DFT results

PBEsol run on SnHgLi₂Te₄ (space group I4̄2m), Sb dopant on a Sn site (Sb_Sn), on 1 of 4 sublattice sites finished: energy of substitution = 0.98 eV
PET-OMat-S (machine-learned potential) run on IrTiSi (space group Pnma), Au dopant on an Ir site (Au_Ir), on 1 of 8 sublattice sites finished: energy of substitution = 1.55 eV
rev-vdW-DF2 run on Ca6YSe8 (space group I4/mmm), Hf substituting for Ca, 1 in 12 finished: energy of substitution = -0.65 eV
HSE06 run on AuMoV₂ (space group P4/mmm), Hg dopant on an Au site (Hg_Au), on 1 of 8 sublattice sites finished: energy of substitution = 0.51 eV
r2SCAN+rVV10 run on sodium aurate (space group Cmcm), Ni dopant on an Au site (Ni_Au), on 1 of 8 sublattice sites finished: energy of substitution = -1.71 eV
PET-MAD-S 1.6 (machine-learned potential) run on Al₃NiTi₁₂ (space group P4/mmm), Cd dopant on an Al site (Cd_Al) (site 2 of 2), on 1 of 6 sublattice sites finished: energy of substitution = 1.25 eV
r²SCAN run on Al₄Ga₂AsSb₅ (space group C2), Ge dopant on a Sb site (Ge_Sb) (site 2 of 5), on 1 of 15 sublattice sites finished: energy of substitution = 1.00 eV
optB88-vdW run on W₇Ta (space group P4̄m2), Nb dopant on a Ta site (Nb_Ta), on 1 of 4 sublattice sites (remark: doubtful: it includes the strain energy of another functional's geometry) finished: energy of substitution = 0.13 eV
r²SCAN run on La3Sn4Bi (space group I4/mcm), Mg substituting for Sn, 1 in 16 finished: energy of substitution = 0.23 eV
r2SCAN+rVV10 run on HgCd₄STe₄ (space group R3m), Br dopant on a S site (Br_S), on 1 of 4 sublattice sites finished: energy of substitution = 0.31 eV
r2SCAN+D3(BJ) run on TaZr₂HfSe₈ (space group C2/m), Cl dopant on a Se site (Cl_Se) (site 4 of 4), on 1 of 16 sublattice sites finished: energy of substitution = -0.65 eV
r2SCAN+SOC run on GaInNb₄B₂ (space group P6̄m2), Hg dopant on a Ga site (Hg_Ga), on 1 of 4 sublattice sites finished: energy of substitution = 0.96 eV
vdW-DF-cx run on CuLaSe₂ (space group P2₁/c), Cl dopant on a Se site (Cl_Se) (3-fold site), on 1 of 16 sublattice sites (remark: doubtful: it includes the strain energy of another functional's geometry) finished: energy of substitution = 0.32 eV
PBEsol run on MgTi3C (space group Pm-3m), Sn substituting for Mg, 1 in 8 finished: energy of substitution = -2.07 eV
LDA run on barium tungsten oxide (space group C2/c), Nb dopant on a W site (Nb_W), on 1 of 4 sublattice sites (remark: doubtful: it includes the strain energy of another functional's geometry) finished: energy of substitution = 1.41 eV
optB86b-vdW run on TaMg₂N₃ (space group C2/m), Sn dopant on a Ta site (Sn_Ta), on 1 of 6 sublattice sites (remark: doubtful: it includes the strain energy of another functional's geometry) finished: energy of substitution = 5.56 eV
HSE06 run on Lu2Si2O7 (space group C2/m), Cu substituting for Si, 1 in 6 finished: energy of substitution = 11.33 eV
r2SCAN+SOC run on ZrCo6Ge6 (space group Immm), As substituting for Ge (site 3 of 3), 1 in 12 (remark: doubtful: it includes the strain energy of another functional's geometry) finished: energy of substitution = 0.06 eV
r²SCAN run on BaZnP2O7 (space group P-1), Sr substituting for Ba, 1 in 4 finished: energy of substitution = 0.24 eV
r2SCAN+SOC run on YPtAg2 (space group I4/mmm), Mg substituting for Ag, 1 in 18 (remark: doubtful: it includes the strain energy of another functional's geometry) finished: energy of substitution = -0.18 eV
r2SCAN+SOC run on Ti6GaC (space group R-3), P substituting for C, 1 in 4 finished: energy of substitution = 1.05 eV
LDA run on BiLuSr₂O₆ (space group P2₁/c), Y dopant on a Lu site (Y_Lu), on 1 of 4 sublattice sites (remark: doubtful: it includes the strain energy of another functional's geometry) finished: energy of substitution = -0.03 eV
AM05 run on NiZr₄Ge (space group I422), Sb dopant on a Ge site (Sb_Ge), on 1 of 4 sublattice sites (remark: doubtful: it includes the strain energy of another functional's geometry) finished: energy of substitution = 0.43 eV
N12 run on C15 V₂Ta (space group Fd3̄m), Na dopant on a Ta site (Na_Ta), on 1 of 8 sublattice sites finished: energy of substitution = 4.87 eV
PBEsol run on Cu₄ZrMg₃ (space group R3̄m), Sc dopant on a Zr site (Sc_Zr), on 1 of 4 sublattice sites finished: energy of substitution = -0.24 eV
rev-vdW-DF2 run on PdHf₆As₂ (space group P31m), Y dopant on a Hf site (Y_Hf) (4-fold site), on 1 of 18 sublattice sites (remark: doubtful: it includes the strain energy of another functional's geometry) finished: energy of substitution = 0.53 eV
HSE06+D3(BJ) run on HfSe3 (space group P21/m), W substituting for Se (site 1 of 3), 1 in 24 (remark: doubtful) finished: energy of substitution = 2.28 eV
BEEF-vdW run on InPt₈Ca₃ (space group R3m), Sn dopant on an In site (Sn_In), on 1 of 4 sublattice sites (remark: doubtful: it includes the strain energy of another functional's geometry) finished: energy of substitution = 0.35 eV
PBEsol run on HfFe4Pt (space group F-43m), Ti substituting for Hf, 1 in 4 (remark: doubtful) finished: energy of substitution = 0.31 eV
PBEsol run on Ga₉TiSc₂ (space group P4/mmm), Si dopant on a Ga site (Si_Ga) (site 4 of 4), on 1 of 18 sublattice sites finished: energy of substitution = 0.41 eV
SOGGA11 run on Rh₂LaP₂ (space group Cmme), Hf dopant on a La site (Hf_La), on 1 of 6 sublattice sites (remark: doubtful: it includes the strain energy of another functional's geometry) finished: energy of substitution = 1.52 eV
rVV10 run on VMgI₄ (space group R3̄m), Li dopant on a Mg site (Li_Mg), on 1 of 4 sublattice sites finished: energy of substitution = 0.51 eV